Relaxed structures from a DFT study of Nb on Al's site in YAl3N4 (Cm)

They can include metastable forms and reference structures, such as a clean host or a free molecule. Learned potentials proposed many of the starting structures, and made any amorphous part.

A periodic cell (Al26N36NbY9, charge -2, atomic moments summing to 1.4 μB), relaxed in r2SCAN with forces of up to 0.23 eV/Å left:
72
Lattice="0 -9.8123 0 9.1326 0 5.0285 -8.6343 -4.9061 5.0669" pbc="T T T"
N 0.128 -4.981 1.2
N 0.118 -8.191 1.276
N 0.156 -1.636 1.279
Al 1.825 -8.198 2.035
Al 1.829 -4.967 1.969
Al 1.854 -1.62 2.035
Al -1.352 -8.208 2.413
Al -1.28 -4.971 2.418
Al -1.293 -1.633 2.431
Al 4.461 -6.439 2.502
N -1.206 -9.836 3.428
N -1.218 -6.606 3.413
N -1.2 -3.306 3.368
N 4.627 -8.093 3.46
N 4.561 -4.806 3.534
N 4.616 -1.578 3.495
N 1.254 -5.042 3.735
N 1.254 -1.649 3.85
N 1.283 -8.253 3.886
N -4.633 -9.803 3.962
N -4.56 -6.556 4.024
N -4.562 -3.284 4.047
N 7.143 -3.209 3.963
N 7.078 -9.732 4.067
N 7.006 -6.404 4.062
Al 0.473 -3.368 4.294
Al 0.388 -9.861 4.442
Al 0.407 -6.625 4.387
Al -5.464 -11.45 4.528
Al -5.503 -8.167 4.49
Al 6.235 -8.109 4.5
Al 6.261 -1.567 4.493
Al -5.449 -4.925 4.554
Al 6.193 -4.809 4.562
Y -2.716 -9.652 5.027
Y -2.603 -12.95 5.126
Y 3.152 -8.183 5.066
Y -2.607 -6.399 5.124
Y 2.997 -4.861 5.148
Y 3.092 -1.74 5.106
N 1.027 -3.635 6.081
N -2.779 -11.225 6.407
N 3.347 -9.856 6.367
N 0.216 -6.705 6.399
N 3.399 -6.541 6.406
N 3.66 -3.288 6.443
N -5.847 -11.469 6.495
N -5.838 -8.183 6.49
N 5.989 -8.173 6.546
N -2.606 -8.067 6.452
N -5.808 -4.905 6.528
N -2.594 -4.777 6.489
N 6.094 -1.608 6.549
N 0.057 -9.843 6.553
N 6.098 -4.918 6.577
Nb -0.544 -4.438 7.036
Al 5.058 -9.83 7.124
Al -0.874 -8.155 7.142
Al 5.094 -6.523 7.167
Al 5.263 -3.277 7.211
Al -1.124 -11.414 7.261
Al 1.876 -9.852 7.504
Al 1.897 -6.583 7.487
Al -4.077 -14.657 7.574
Al -4.102 -8.125 7.554
Al 2.2 -3.318 7.553
N 2.102 -11.475 8.485
N 2.022 -8.206 8.48
N 2.098 -4.964 8.524
Y 0.429 -11.52 9.928
Y 0.472 -8.186 10.046
Y 0.455 -4.92 10.008

A periodic cell (Al26N36NbY9, charge -2), relaxed in r2SCAN with forces of up to 0.25 eV/Å left:
72
Lattice="0 -9.8123 0 9.1326 0 5.0285 -8.6343 -4.9061 5.0669" pbc="T T T"
N 0.114 -4.989 1.2
N 0.131 -8.169 1.297
N 0.159 -1.665 1.303
Al 1.838 -8.19 2.038
Al 1.826 -4.984 1.957
Al 1.869 -1.637 2.033
Al -1.338 -8.205 2.426
Al -1.292 -4.97 2.417
Al -1.307 -1.656 2.43
Al 4.475 -6.426 2.517
N -1.191 -9.857 3.421
N -1.224 -6.604 3.428
N -1.192 -3.318 3.404
N 4.662 -1.56 3.448
N 4.648 -8.101 3.459
N 4.55 -4.786 3.552
N 1.273 -5.068 3.723
N 1.292 -8.274 3.88
N 1.303 -1.676 3.862
N -4.607 -9.794 3.965
N -4.565 -6.539 4.02
N -4.569 -3.282 4.049
N 7.157 -3.223 3.959
N 7.111 -9.752 4.097
N 6.975 -6.398 4.081
Al 0.496 -3.389 4.247
Al 0.408 -9.885 4.443
Al 0.411 -6.644 4.399
Al -5.464 -11.437 4.523
Al -5.494 -8.162 4.482
Al 6.248 -8.108 4.524
Al -5.476 -4.915 4.512
Al 6.289 -1.588 4.479
Al 6.186 -4.8 4.572
Y -2.69 -9.651 5.03
Y -2.632 -12.9 5.115
Y 3.156 -8.159 5.058
Y -2.611 -6.394 5.132
Y 3.168 -1.699 5.079
Y 2.978 -4.846 5.171
N 0.892 -3.725 6.044
N -2.763 -11.207 6.427
N 3.36 -9.827 6.36
N -2.594 -8.069 6.447
N 0.244 -6.783 6.374
N 3.401 -6.53 6.405
N -5.826 -11.47 6.495
N 0.07 -9.877 6.548
N -5.829 -8.19 6.481
N -5.806 -4.908 6.505
N -2.535 -4.739 6.462
N 3.554 -3.246 6.476
N 6.07 -1.625 6.542
N 6.002 -8.17 6.554
N 6.067 -4.894 6.587
Al 5.063 -9.819 7.13
Al -0.855 -8.18 7.128
Al 5.089 -6.518 7.168
Nb -0.572 -4.413 7.157
Al 5.186 -3.272 7.208
Al -1.111 -11.444 7.289
Al -4.057 -14.635 7.543
Al 1.887 -9.836 7.496
Al -4.095 -8.129 7.541
Al 1.871 -6.592 7.465
Al 2.031 -3.267 7.548
N 2.117 -11.423 8.495
N 2.034 -8.199 8.477
N 2.044 -4.966 8.486
Y 0.419 -11.541 9.896
Y 0.487 -8.2 10.043
Y 0.488 -4.912 10.06

A periodic cell (Al26N36NbY9, charge -2, atomic moments summing to 2.5 μB), relaxed in r2SCAN with forces of up to 0.20 eV/Å left:
72
Lattice="0 -9.8123 0 9.1326 0 5.0285 -8.6343 -4.9061 5.0669" pbc="T T T"
N 0.149 -4.966 1.236
N 0.123 -8.207 1.288
N 0.149 -1.633 1.252
Al 1.827 -8.201 2.042
Al 1.852 -4.957 1.996
Al 1.848 -1.612 2.009
Al -1.354 -8.2 2.414
Al -1.282 -4.957 2.423
Al -1.299 -1.625 2.41
Al 4.535 -9.778 2.51
Al 4.502 -6.484 2.493
N -1.196 -3.284 3.342
N -1.22 -9.827 3.421
N -1.217 -6.596 3.409
N 4.634 -8.115 3.466
N 4.591 -4.847 3.517
N 4.596 -1.605 3.513
N 1.272 -5.016 3.772
N 1.244 -1.617 3.799
N 1.276 -8.228 3.893
N -4.622 -9.805 3.967
N -4.565 -6.551 4.015
N 7.067 -6.447 4.034
N -4.556 -3.279 4.039
N 7.141 -3.231 3.968
N 7.067 -9.775 4.11
Al 0.46 -3.343 4.296
Al 0.39 -9.846 4.4
Al 0.396 -6.588 4.415
Al -5.459 -11.453 4.529
Al -5.493 -8.168 4.498
Al 6.246 -8.148 4.499
Al -5.454 -4.915 4.532
Al 6.218 -4.84 4.548
Al 6.246 -1.589 4.515
Y -2.707 -9.702 5.034
Y -2.606 -13.002 5.086
Y 3.151 -8.177 5.064
Y -2.616 -6.437 5.121
Y 3.031 -4.848 5.136
Y 3.033 -1.738 5.114
N 0.915 -3.34 6.103
N -2.69 -11.31 6.412
N 3.344 -9.849 6.373
N -2.601 -8.106 6.449
N 0.22 -6.717 6.426
N 3.4 -6.535 6.397
N -5.823 -11.468 6.502
N -5.826 -8.183 6.493
N 5.992 -8.169 6.54
N -5.817 -4.9 6.517
N -2.652 -4.802 6.479
N 3.621 -3.282 6.454
N 0.068 -9.846 6.568
N 6.094 -4.923 6.556
N 6.076 -1.616 6.553
Nb -0.606 -4.525 7.036
Al 5.058 -9.832 7.12
Al -0.876 -8.154 7.156
Al 5.092 -6.529 7.162
Al 5.239 -3.274 7.198
Al -1.049 -11.338 7.258
Al 1.891 -9.845 7.521
Al 1.912 -6.583 7.495
Al 2.124 -3.273 7.537
Al -4.097 -8.136 7.562
N 2.095 -11.455 8.516
N 2.033 -8.2 8.489
N 2.102 -4.947 8.482
Y 0.464 -11.507 9.988
Y 0.473 -8.197 10.049
Y 0.464 -4.918 9.983

A periodic cell (Al53N72NbY18, charge +2), relaxed in r2SCAN with forces of up to 0.10 eV/Å left:
144
Lattice="-6.4205 -3.2708 -10.0826 -5.9223 -11.4476 0.0128 -11.8446 6.5415 0.0256" pbc="T T T"
Y -18.271 -6.545 -10.051
Y -6.446 -3.272 -10.081
Y -12.34 -1.635 -10.062
Y -18.269 0.002 -10.051
Y -18.265 -9.802 -10.044
Y -18.28 -3.265 -10.049
N -12.187 -13.081 -8.727
N -12.175 -9.818 -8.744
N -12.177 -6.545 -8.738
N -18.105 -4.923 -8.715
N -12.19 -3.271 -8.717
N -18.108 -1.633 -8.704
N -12.184 0.021 -8.726
N -18.107 1.639 -8.71
N -15.421 -9.864 -8.616
N -21.333 -8.173 -8.573
N -18.006 -8.172 -8.6
N -9.517 -8.18 -8.613
N -15.417 -6.486 -8.609
N -21.353 -4.911 -8.577
N -9.52 -4.91 -8.616
N -15.442 -3.257 -8.587
N -9.526 -1.645 -8.616
N -15.433 0.009 -8.587
Al -10.473 -9.812 -8
Al -22.333 -6.533 -7.958
Al -10.471 -6.546 -7.998
Al -16.422 -4.83 -7.951
Al -10.483 -3.287 -7.981
Al -16.409 -1.619 -7.961
Al -10.498 -0.071 -7.966
Al -16.412 1.633 -7.967
Nb -16.249 -8.174 -7.888
Al -13.576 -9.853 -7.577
Al -19.637 -8.175 -7.552
Al -13.578 -6.5 -7.572
Al -19.594 -4.905 -7.598
Al -7.75 -4.909 -7.629
Al -13.67 -3.256 -7.609
Al -19.595 -1.633 -7.601
Al -7.747 -1.649 -7.631
Al -13.673 0.002 -7.609
N -13.644 -8.178 -6.659
N -13.549 -11.468 -6.623
N -19.435 -6.552 -6.608
N -7.638 -6.541 -6.641
N -13.549 -4.887 -6.613
N -19.475 -3.276 -6.616
N -7.628 -3.273 -6.648
N -13.544 -1.624 -6.624
N -13.513 1.649 -6.619
N -11.098 -9.804 -6.134
N -11.097 -6.55 -6.13
N -16.973 -4.894 -6.094
N -11.045 -3.272 -6.109
N -16.979 -1.63 -6.097
N -5.123 -1.636 -6.129
N -11.046 -0.007 -6.106
N -16.973 1.635 -6.103
N -16.927 -8.174 -6.02
Al -11.938 -11.464 -5.59
Al -11.96 -8.177 -5.606
Al -6.025 -6.538 -5.613
Al -11.938 -4.891 -5.586
Al -17.871 -3.253 -5.575
Al -6.016 -3.273 -5.62
Al -11.94 -1.648 -5.585
Al -17.87 -6.485 -5.521
Al -11.947 1.584 -5.532
Y -9.153 -9.812 -5.05
Y -20.967 -6.542 -5.002
Y -9.151 -6.536 -5.045
Y -15.043 -4.894 -4.997
Y -9.113 -3.277 -5.027
Y -15.05 -1.631 -5.012
Y -9.115 -0.013 -5.014
Y -15.052 1.633 -5.016
Y -14.974 -8.175 -4.876
N -8.993 -11.44 -3.696
N -9.009 -8.176 -3.698
N -9.001 -4.916 -3.677
N -14.91 -3.261 -3.655
N -8.994 -1.646 -3.668
N -14.912 0.004 -3.667
N -14.908 3.269 -3.672
N -12.287 -8.177 -3.58
N -14.907 -6.5 -3.616
N -6.324 -6.545 -3.575
N -12.243 -4.897 -3.555
N -6.325 -3.275 -3.58
N -12.243 -1.632 -3.554
N -6.318 -0.007 -3.577
N -8.986 1.594 -3.635
N -18.162 -6.532 -3.537
N -18.165 -3.268 -3.547
N -12.236 1.63 -3.548
Al -7.291 -8.181 -2.97
Al -7.279 -4.913 -2.967
Al -7.276 -1.638 -2.951
Al -13.194 -6.516 -2.902
Al -19.14 -4.89 -2.918
Al -13.206 -3.261 -2.923
Al -13.215 -0.006 -2.919
Al -7.273 1.607 -2.915
Al -13.211 3.271 -2.921
Al -10.497 -8.191 -2.597
Al -10.492 -4.905 -2.588
Al -16.399 -3.262 -2.554
Al -4.552 -3.273 -2.593
Al -10.486 -1.627 -2.575
Al -16.398 0.001 -2.56
Al -4.55 -0.007 -2.594
Al -16.403 -6.526 -2.529
Al -10.476 1.623 -2.542
N -10.372 -9.813 -1.601
N -10.389 -6.553 -1.595
N -16.278 -4.893 -1.552
N -4.432 -4.904 -1.603
N -10.375 -3.271 -1.58
N -16.27 -1.631 -1.569
N -4.429 -1.638 -1.611
N -10.358 -0.01 -1.565
N -10.344 3.273 -1.581
N -7.862 -8.184 -1.103
N -7.867 -4.91 -1.089
N -7.843 -1.63 -1.081
N -13.776 0.001 -1.059
N -1.942 0.005 -1.097
N -7.845 1.634 -1.055
N -13.77 3.271 -1.063
N -13.755 -6.533 -1.034
N -13.759 -3.27 -1.048
Al -8.735 -6.561 -0.663
Al -8.725 -3.254 -0.652
Al -8.752 -9.817 -0.579
Al -2.818 -4.903 -0.576
Al -2.817 -1.638 -0.582
Al -8.739 0.002 -0.55
Al -14.666 -4.898 -0.542
Al -14.661 -1.63 -0.543
Al -8.733 3.272 -0.545
Y -5.935 -8.187 -0.005
Y -5.929 -4.908 -0.004
Y -5.913 -1.63 0.007

A periodic cell (Al53N72NbY18, atomic moments summing to 1.5 μB), relaxed in r2SCAN with forces of up to 0.13 eV/Å left:
144
Lattice="-6.4205 -3.2708 -10.0826 -5.9223 -11.4476 0.0128 -11.8446 6.5415 0.0256" pbc="T T T"
Y -12.352 -8.178 -10.063
Y -18.26 -0.003 -10.055
Y -18.229 -9.787 -10.021
Y -18.226 -6.562 -10.019
N -12.185 -13.09 -8.726
N -15.341 -9.968 -8.693
N -12.162 -9.829 -8.742
N -12.161 -6.529 -8.74
N -15.338 -6.386 -8.691
N -18.107 -4.908 -8.701
N -12.19 -3.265 -8.729
N -18.112 -1.638 -8.709
N -12.192 0.006 -8.718
N -18.108 1.63 -8.708
N -21.354 -8.178 -8.57
N -18.082 -8.176 -8.604
N -9.516 -8.181 -8.607
N -21.358 -4.911 -8.582
N -9.516 -4.909 -8.609
N -15.438 -3.239 -8.603
N -9.52 -1.663 -8.617
N -15.443 0.005 -8.601
Al -10.473 -9.818 -7.991
Al -22.324 -6.544 -7.955
Al -10.472 -6.542 -7.99
Al -16.395 -4.854 -7.978
Al -10.486 -3.282 -7.986
Al -16.407 -1.621 -7.971
Al -10.481 -0.05 -7.994
Al -16.403 1.636 -7.966
Nb -16.147 -8.176 -7.86
Al -13.631 -9.87 -7.626
Al -13.627 -6.486 -7.623
Al -19.598 -4.906 -7.594
Al -7.749 -4.913 -7.628
Al -13.67 -3.258 -7.617
Al -7.748 -1.653 -7.633
Al -19.596 -1.638 -7.601
Al -13.681 0 -7.607
Al -19.602 -8.177 -7.539
N -13.603 -8.179 -6.71
N -13.544 -11.476 -6.626
N -19.502 -6.519 -6.584
N -7.634 -6.546 -6.641
N -13.543 -4.882 -6.618
N -19.475 -3.269 -6.614
N -7.63 -3.28 -6.647
N -13.554 -1.635 -6.626
N -13.586 1.614 -6.597
N -11.075 -9.808 -6.126
N -11.074 -6.546 -6.124
N -16.979 -4.905 -6.101
N -11.049 -3.27 -6.114
N -16.971 -1.633 -6.1
N -5.135 -1.638 -6.129
N -11.067 0.001 -6.118
N -16.988 1.634 -6.103
N -17.1 -8.177 -5.928
Al -11.942 -11.454 -5.599
Al -11.974 -8.177 -5.634
Al -6.022 -6.545 -5.614
Al -11.938 -4.899 -5.592
Al -17.863 -3.267 -5.585
Al -6.023 -3.272 -5.619
Al -11.944 -1.638 -5.598
Al -17.905 -6.518 -5.525
Al -11.988 1.613 -5.538
Y -9.144 -9.814 -5.044
Y -15.069 -8.168 -5.009
Y -9.144 -6.545 -5.039
Y -15.046 -4.916 -5.014
Y -9.121 -3.268 -5.029
Y -15.043 -1.641 -5.009
Y -3.228 -1.64 -5.018
Y -9.133 0.014 -5.043
Y -15.08 1.626 -4.993
N -8.991 -11.436 -3.678
N -8.993 -8.182 -3.698
N -14.904 -6.536 -3.652
N -8.984 -4.911 -3.689
N -14.897 -3.28 -3.658
N -8.993 -1.624 -3.694
N -14.913 -0.013 -3.655
N -8.994 1.635 -3.68
N -14.911 3.265 -3.652
N -12.251 -8.178 -3.584
N -6.313 -6.548 -3.574
N -12.232 -4.907 -3.558
N -6.316 -3.269 -3.578
N -12.241 -1.636 -3.557
N -6.313 0.006 -3.583
N -18.177 -6.524 -3.502
N -18.152 -3.276 -3.547
N -12.258 1.618 -3.516
Al -7.28 -8.19 -2.967
Al -7.276 -4.91 -2.956
Al -7.28 -1.621 -2.967
Al -7.287 1.64 -2.952
Al -13.196 -6.54 -2.922
Al -19.134 -4.899 -2.906
Al -13.192 -3.274 -2.916
Al -13.212 -0.009 -2.912
Al -13.21 3.268 -2.91
Al -10.482 -8.183 -2.592
Al -10.469 -4.908 -2.581
Al -16.382 -3.279 -2.555
Al -4.552 -3.275 -2.576
Al -10.475 -1.629 -2.58
Al -4.552 0.002 -2.586
Al -10.473 1.635 -2.567
Al -16.392 -6.538 -2.549
Al -16.394 -0.013 -2.548
N -10.355 -9.811 -1.593
N -10.356 -6.551 -1.603
N -16.253 -4.906 -1.558
N -4.432 -4.913 -1.592
N -10.352 -3.268 -1.599
N -16.259 -1.649 -1.565
N -4.424 -1.634 -1.6
N -10.349 0 -1.584
N -10.342 3.274 -1.581
N -7.837 -8.201 -1.115
N -7.846 -4.907 -1.09
N -7.835 -1.61 -1.114
N -1.927 -0.001 -1.081
N -7.845 1.643 -1.082
N -13.738 -6.538 -1.043
N -13.737 -3.275 -1.04
N -13.776 -0.005 -1.049
N -13.774 3.267 -1.046
Al -8.737 -9.819 -0.571
Al -8.72 -6.574 -0.623
Al -2.816 -4.911 -0.564
Al -8.717 -3.238 -0.622
Al -2.812 -1.637 -0.568
Al -8.732 0.012 -0.573
Al -8.724 3.279 -0.558
Al -14.639 -4.906 -0.532
Al -14.646 -1.646 -0.534
Y -5.927 -8.188 0.002
Y -5.928 -1.628 0.003
Y -11.843 -0.007 0.026
Y -5.925 1.649 0.009
Y -11.84 6.531 0.026

A periodic cell (Al53N72NbY18, charge -1, atomic moments summing to 0.9 μB), relaxed in r2SCAN:
144
Lattice="-6.4205 -3.2708 -10.0826 -5.9223 -11.4476 0.0128 -11.8446 6.5415 0.0256" pbc="T T T"
Y -12.35 -8.175 -10.051
Y -18.248 -3.312 -10.053
Y -18.159 -9.723 -10.004
Y -24.157 -8.185 -10.039
Y -18.149 -6.628 -9.993
N -12.203 -13.084 -8.724
N -15.323 -9.998 -8.687
N -12.163 -9.829 -8.733
N -12.16 -6.521 -8.734
N -15.314 -6.356 -8.687
N -18.102 -4.941 -8.689
N -12.199 -3.251 -8.739
N -18.113 -1.658 -8.715
N -12.201 0.035 -8.715
N -18.124 1.618 -8.71
N -21.407 -8.179 -8.552
N -9.516 -8.183 -8.602
N -21.361 -4.915 -8.573
N -9.519 -4.909 -8.6
N -15.442 -3.238 -8.606
N -9.531 -1.663 -8.609
N -15.453 0.004 -8.603
N -18.226 -8.181 -8.511
Al -10.475 -9.823 -7.988
Nb -16.198 -8.175 -7.992
Al -10.475 -6.54 -7.986
Al -16.387 -4.862 -7.966
Al -10.496 -3.28 -7.99
Al -16.406 -1.627 -7.974
Al -10.488 -0.041 -7.989
Al -16.421 1.628 -7.959
Al -22.345 -6.538 -7.945
Al -13.639 -9.867 -7.62
Al -13.632 -6.485 -7.615
Al -19.601 -4.919 -7.587
Al -7.757 -4.916 -7.626
Al -13.674 -3.255 -7.618
Al -19.594 -1.646 -7.604
Al -7.761 -1.648 -7.628
Al -13.693 0.013 -7.604
Al -19.692 -8.176 -7.48
N -13.564 -8.178 -6.702
N -13.545 -11.475 -6.615
N -7.639 -6.555 -6.642
N -13.54 -4.874 -6.613
N -19.464 -3.27 -6.618
N -7.642 -3.281 -6.646
N -13.56 -1.633 -6.634
N -13.653 1.592 -6.551
N -19.559 -6.494 -6.536
N -11.066 -9.818 -6.122
N -11.07 -6.54 -6.122
N -16.978 -4.911 -6.087
N -11.056 -3.263 -6.121
N -16.965 -1.636 -6.099
N -5.155 -1.641 -6.126
N -11.09 0.008 -6.118
N -17.012 1.627 -6.102
N -17.168 -8.176 -5.937
Al -11.95 -11.453 -5.591
Al -11.963 -8.18 -5.621
Al -6.029 -6.557 -5.613
Al -11.938 -4.894 -5.589
Al -17.856 -3.274 -5.583
Al -6.038 -3.274 -5.62
Al -11.952 -1.632 -5.602
Al -17.931 -6.526 -5.524
Al -12.022 1.627 -5.541
Y -15.126 -8.161 -5.091
Y -9.155 0.035 -5.056
Y -9.13 -9.838 -5.048
Y -9.142 -6.553 -5.036
Y -15.041 -4.911 -5.003
Y -9.133 -3.258 -5.032
Y -15.035 -1.648 -5.002
Y -3.269 -1.638 -4.978
Y -15.127 1.619 -4.95
N -8.977 -8.203 -3.713
N -14.894 -6.56 -3.671
N -8.964 -4.909 -3.706
N -8.983 -1.601 -3.717
N -8.997 1.668 -3.71
N -8.988 -11.433 -3.649
N -12.232 -8.186 -3.585
N -6.302 -6.555 -3.573
N -12.23 -4.908 -3.57
N -14.883 -3.28 -3.643
N -6.306 -3.266 -3.579
N -12.244 -1.628 -3.566
N -14.911 -0.029 -3.634
N -6.309 0.011 -3.577
N -14.907 3.263 -3.626
N -18.172 -6.521 -3.479
N -18.142 -3.281 -3.538
N -12.259 1.618 -3.497
Al -7.276 -8.197 -2.962
Al -7.263 -4.911 -2.959
Al -7.282 -1.615 -2.97
Al -7.295 1.654 -2.968
Al -13.185 -6.553 -2.925
Al -19.127 -4.902 -2.889
Al -13.172 -3.275 -2.9
Al -13.205 -0.008 -2.901
Al -13.202 3.269 -2.901
Al -10.47 -8.191 -2.603
Al -16.374 -6.54 -2.553
Al -10.46 -4.907 -2.6
Al -4.55 -3.274 -2.553
Al -10.47 -1.615 -2.6
Al -4.555 0.01 -2.567
Al -10.463 1.651 -2.575
Al -16.37 -3.285 -2.543
Al -16.388 -0.028 -2.529
N -10.346 -6.561 -1.659
N -10.349 -3.249 -1.661
N -10.349 -9.808 -1.581
N -16.222 -4.912 -1.553
N -4.428 -4.92 -1.58
N -4.426 -1.631 -1.581
N -10.344 0.012 -1.596
N -10.323 3.282 -1.577
N -16.246 -1.661 -1.545
N -7.842 -8.191 -1.119
N -7.822 -4.906 -1.109
N -7.848 -1.619 -1.128
N -1.917 0.002 -1.06
N -7.845 1.643 -1.094
N -13.701 -6.538 -1.036
N -13.697 -3.28 -1.018
N -13.767 -0.011 -1.032
N -13.773 3.267 -1.031
Al -8.732 -9.81 -0.561
Al -8.743 -6.541 -0.618
Al -2.808 -4.917 -0.552
Al -8.743 -3.271 -0.62
Al -2.81 -1.634 -0.55
Al -8.729 0.009 -0.584
Al -8.705 3.291 -0.556
Al -14.605 -4.91 -0.516
Al -14.627 -1.663 -0.515
Y -5.939 -8.184 0.003
Y -5.954 -1.622 0.004
Y -5.93 1.674 0.007
Y -11.827 3.253 0.024

A periodic cell (Al53N72NbY18, charge +1, atomic moments summing to 0.7 μB), relaxed in r2SCAN:
144
Lattice="-6.4205 -3.2708 -10.0826 -5.9223 -11.4476 0.0128 -11.8446 6.5415 0.0256" pbc="T T T"
Y -18.246 -9.785 -10.036
Y -18.244 -6.567 -10.032
N -12.182 -13.088 -8.727
N -12.163 -9.824 -8.748
N -12.161 -6.534 -8.744
N -18.107 -4.918 -8.712
N -12.186 -3.265 -8.725
N -18.109 -1.64 -8.711
N -12.189 0.015 -8.726
N -18.104 1.633 -8.711
N -15.387 -9.926 -8.636
N -21.34 -8.177 -8.576
N -18.042 -8.179 -8.595
N -9.513 -8.18 -8.614
N -15.379 -6.427 -8.627
N -21.354 -4.91 -8.585
N -9.513 -4.91 -8.615
N -15.437 -3.248 -8.597
N -9.52 -1.656 -8.616
N -15.437 0.004 -8.599
Al -10.466 -9.816 -8.001
Al -22.321 -6.541 -7.958
Al -10.463 -6.543 -7.997
Al -16.415 -4.834 -7.962
Al -10.48 -3.286 -7.985
Al -16.407 -1.621 -7.97
Al -10.497 -0.071 -7.976
Al -16.401 1.634 -7.97
Nb -16.157 -8.18 -7.935
Al -13.578 -9.866 -7.594
Al -13.579 -6.486 -7.592
Al -19.596 -4.905 -7.6
Al -7.744 -4.91 -7.63
Al -13.666 -3.255 -7.614
Al -7.743 -1.653 -7.633
Al -19.592 -1.636 -7.604
Al -13.678 0 -7.611
Al -19.607 -8.178 -7.544
N -13.613 -8.177 -6.689
N -13.54 -11.474 -6.622
N -19.476 -6.53 -6.602
N -7.636 -6.544 -6.643
N -13.537 -4.881 -6.613
N -19.474 -3.271 -6.618
N -7.626 -3.277 -6.646
N -13.544 -1.63 -6.626
N -13.557 1.625 -6.611
N -11.087 -9.808 -6.136
N -11.084 -6.547 -6.13
N -16.974 -4.901 -6.099
N -11.04 -3.269 -6.112
N -16.974 -1.633 -6.102
N -5.125 -1.64 -6.13
N -11.054 -0.001 -6.113
N -16.979 1.632 -6.106
N -17.023 -8.173 -6.002
Al -11.934 -11.463 -5.593
Al -11.96 -8.177 -5.614
Al -6.022 -6.543 -5.617
Al -11.931 -4.891 -5.586
Al -17.865 -3.263 -5.583
Al -6.015 -3.275 -5.622
Al -11.938 -1.641 -5.592
Al -11.966 1.614 -5.552
Al -17.886 -6.516 -5.543
Y -9.146 -9.815 -5.049
Y -15.04 -8.176 -4.967
Y -9.144 -6.539 -5.042
Y -15.043 -4.903 -5.007
Y -9.112 -3.274 -5.028
Y -15.045 -1.639 -5.014
Y -3.209 -1.636 -5.029
Y -9.124 -0.003 -5.029
Y -15.065 1.629 -5.005
N -8.987 -11.436 -3.687
N -8.993 -8.18 -3.7
N -8.987 -4.914 -3.679
N -14.898 -3.272 -3.659
N -8.988 -1.636 -3.68
N -14.908 -0.008 -3.664
N -8.986 1.621 -3.67
N -14.904 3.267 -3.664
N -12.256 -8.179 -3.582
N -14.902 -6.529 -3.648
N -6.314 -6.546 -3.575
N -12.232 -4.904 -3.557
N -6.317 -3.273 -3.579
N -12.237 -1.635 -3.558
N -6.311 -0.001 -3.58
N -18.164 -6.53 -3.528
N -18.153 -3.272 -3.55
N -12.241 1.625 -3.539
Al -7.279 -8.187 -2.969
Al -7.271 -4.912 -2.961
Al -7.272 -1.63 -2.959
Al -13.193 -6.535 -2.919
Al -19.129 -4.897 -2.917
Al -13.195 -3.268 -2.92
Al -13.208 -0.005 -2.921
Al -7.278 1.627 -2.941
Al -13.203 3.269 -2.922
Al -10.481 -8.188 -2.595
Al -10.477 -4.907 -2.583
Al -16.386 -3.272 -2.558
Al -4.546 -3.274 -2.587
Al -10.478 -1.628 -2.579
Al -16.39 -0.007 -2.557
Al -4.545 0 -2.591
Al -10.47 1.631 -2.562
Al -16.393 -6.534 -2.548
N -10.355 -9.812 -1.596
N -10.365 -6.554 -1.598
N -16.259 -4.902 -1.563
N -4.427 -4.909 -1.601
N -10.357 -3.268 -1.589
N -16.258 -1.642 -1.571
N -4.42 -1.635 -1.609
N -10.347 -0.003 -1.581
N -10.338 3.273 -1.587
N -7.843 -8.192 -1.107
N -7.854 -4.909 -1.082
N -7.834 -1.622 -1.096
N -13.771 -0.002 -1.058
N -1.927 0.001 -1.091
N -7.842 1.638 -1.076
N -13.766 3.269 -1.058
N -13.743 -6.538 -1.046
N -13.742 -3.274 -1.046
Al -8.738 -9.82 -0.574
Al -8.723 -6.57 -0.645
Al -2.81 -4.907 -0.575
Al -8.717 -3.245 -0.638
Al -2.807 -1.638 -0.578
Al -8.732 0.008 -0.565
Al -8.725 3.275 -0.556
Al -14.648 -4.905 -0.541
Al -14.646 -1.639 -0.542
Y -5.921 -8.193 -0.005
Y -5.92 -4.907 0.005
Y -5.912 -1.624 0.001
Y -11.847 -0.004 0.024
Y -5.92 1.644 0.01
Y -11.837 3.268 0.026
Y -11.845 6.535 0.023

A periodic cell (Al26N36NbY9, charge +2), relaxed in HSE06 with forces of up to 0.15 eV/Å left:
72
Lattice="0 -9.8123 0 9.1326 0 5.0285 -8.6343 -4.9061 5.0669" pbc="T T T"
Y 0.055 -9.814 0.112
N 0.142 -4.909 1.348
N 0.154 -8.142 1.37
N 0.154 -1.676 1.369
Al 1.866 -8.151 2.088
Al 1.858 -4.907 2.071
Al 1.866 -1.663 2.088
Al -1.346 -4.911 2.444
Al -1.344 -8.176 2.457
Al -1.343 -1.644 2.457
N -1.212 -9.817 3.424
N 4.731 -8.191 3.416
N 4.717 -4.908 3.423
N 4.73 -1.625 3.415
N -1.249 -6.547 3.457
N -1.249 -3.275 3.457
N 1.275 -4.906 3.946
N -4.618 -9.812 3.965
N 1.303 -8.176 3.951
N -4.657 -6.53 3.959
N -4.658 -3.281 3.958
N 1.302 -1.635 3.951
Al 0.405 -9.813 4.446
Al 0.405 -6.556 4.382
Al 0.405 -3.258 4.381
Al -5.517 -11.432 4.49
Al -5.516 -8.192 4.491
Al 6.306 -8.127 4.497
Al -5.542 -4.906 4.467
Al 6.317 -4.906 4.463
Al 6.304 -1.686 4.497
Y -2.695 -9.811 5.036
Y 3.226 -8.18 5.036
Y -2.74 -6.538 5.044
Y 3.209 -4.909 5.024
Y -2.741 -3.273 5.044
Y 3.226 -1.637 5.036
Y -8.627 -11.44 5.064
Y -8.627 -8.191 5.064
N -2.56 -11.463 6.37
N 3.356 -9.815 6.373
N -2.56 -8.16 6.37
N 3.371 -6.539 6.369
N 3.371 -3.278 6.368
N -5.804 -11.445 6.525
N 0.103 -9.812 6.508
N -5.804 -8.182 6.526
N 6.028 -8.173 6.488
N 0.121 -6.577 6.506
N -5.814 -4.907 6.506
N -2.463 -4.904 6.475
N 6.031 -4.907 6.496
N 0.125 -3.234 6.504
N 6.028 -1.641 6.488
Al -0.877 -11.391 7.145
Al 5.058 -9.813 7.123
Al -0.877 -8.233 7.145
Al 5.071 -6.534 7.114
Al 5.071 -3.281 7.114
Nb -0.724 -4.903 7.203
Al -4.037 -11.442 7.499
Al 1.888 -9.815 7.493
Al -4.038 -8.187 7.498
Al 1.969 -6.578 7.535
Al -4.089 -4.908 7.537
Al 1.969 -3.24 7.534
N 2.007 -11.438 8.491
N 2.008 -8.192 8.492
N 1.911 -4.909 8.465
N -1.424 -11.444 9.005
N -1.424 -8.18 9.004
N -1.388 -4.908 9.053
